First-principles data

Calculations on NaFeO3 (space group R-3) with LAK yield a magnetic moment of 0.0 μB per atom.